crystal & space group & theory & magnetic moment [μB/atom] \\
\hline
Be3Fe2Zn & P6_3/mmc, #194 & DFT (PBE) & 0.66 \\
CdLi5SbSn & R3m, #160 & r2SCAN+rVV10 & 0.00 \\
RbMn2Zn2As3 & P4mm & hybrid DFT (HSE06) & 0.00 \\
Hf3TeSe2S3 & Cmc21 & r2SCAN+rVV10 & 0.00 \\
Fe3ReSi2 & P-3m1, #164 & DFT (r2SCAN) & 0.00 \\
CrO8Se2Tl & P-3, #147 & r2SCAN+rVV10 & 0.00 \\
bismuth oxyfluoride & Cmcm, #63 & r2SCAN+D4 & 0.00 \\
AuBaP & P6_3/mmc, #194 & hybrid DFT (HSE06) & 0.00 \\
Hg2Rb & I4_1/amd, #141 & DFT (r2SCAN) & 0.00 \\
BaLi2SiTe4 & I-42m, #121 & DFT (PBE) & 0.00 \\
BaPd2As4 & I4/mmm & DFT (r2SCAN) & 0.00 \\
AgLi2S4V & P-42m, #111 & DFT (r2SCAN) & 0.00 \\
orthorhombic lutetium chromite & - & DFT (r2SCAN) & 0.00 \\
rubidium pentafluoroaluminate & P4/mmm, #123 & r2SCAN+rVV10 & 0.00 \\
CaMo2NaO6 & Pmc2_1, #26 & DFT (r2SCAN) & 0.00 \\
Ag4GdIn & F-43m, #216 & DFT (r2SCAN) & 0.00 \\